DFT results

| formula | symmetry | case | method | density of states within about 0.2 eV of the Fermi level [states/eV per atom] |
|---|---|---|---|---|
| V2MoCr (110) | Fm-3m, No. 225 | 6.3 Å thick film | r2SCAN | 1.216 |